Compound  System  Method  Remark  C_Q(⁷¹Ga) [MHz]
amorphous InGaZnO4 quenched at 270 K/ps  Ga atom (bonded to 4 O; 3.03 Å from the defect) at an O vacancy holding one H (charge -1; as H on metal; the missing O was bonded to 2 In and 2 Zn; nearest metals Zn at 1.7 Å, Zn at 1.9 Å, In at 2.7 Å, In at 2.7 Å and Ga at 3.2 Å)  LAK on r²SCAN geometries  such values missed their lab check; a learned potential made the glass; metals trap two of the electrons, and in HSE06 such forms are almost never as stable as charge +1; includes a lasting rearrangement of the glass  14.5